Simulation summary

HSE06 (partly with r2SCAN force constants) + T-matrix and Boltzmann transport gives an iridium dopant on an aluminum site in wurtzite AlN (P6_3mc, #186) (charge -1, 3 unpaired electrons, no free-carrier scattering, 1e20 defects/cm³, averaged over directions) (remark: the same calculation in r2SCAN missed its lab check on dopants that give free carriers; the defect's scattering is probably a little low; leaves out scattering by the defect's spin or reorientation) a lattice thermal conductivity suppression (1 − κL/κL,0) at 300 K of 66 % and a Δ(1/κ) at 300 K of 5.8 m K/kW.
HSE06 (partly with r2SCAN force constants) + T-matrix and Boltzmann transport gives carbon at an interstitial site in cubic InP (F-43m, #216) (charge +2, no free-carrier scattering, 1e20 defects/cm³) (remark: the same calculation in r2SCAN missed its lab check on dopants that give free carriers; the defect's scattering is probably a little low; from a small supercell, whose images affect the defect strongly) a lattice thermal conductivity suppression (1 − κL/κL,0) at 300 K of 76 % and a Δ(1/κ) at 300 K of 45 m K/kW.
HSE06 (partly with r2SCAN force constants) + T-matrix and Boltzmann transport gives Ba on Ga's site in β-Ga2O3 (C2/m) (tetrahedral Ga site, charge -1, no free-carrier scattering, 1e20 defects/cm³, averaged over directions) (remark: the same calculation in r2SCAN missed its lab check on dopants that give free carriers; the defect's scattering is probably a little low; probably a little high, from the phonon mesh) a lattice thermal conductivity suppression (1 − κL/κL,0) at 300 K of 40 % and a Δ(1/κ) at 300 K of 41 m K/kW.
HSE06 (partly with r2SCAN force constants) + T-matrix and Boltzmann transport predicts that substitutional selenium in diamond (C) (charge +1, 1 unpaired electron, no free-carrier scattering, 1e20 defects/cm³) (remark: the same calculation in r2SCAN missed its lab check on dopants that give free carriers; leaves out scattering by the defect's spin or reorientation; from a small supercell, whose images affect the defect strongly) has a lattice thermal conductivity suppression (1 − κL/κL,0) at 300 K of 85 % and a Δ(1/κ) at 300 K of 2.1 m K/kW.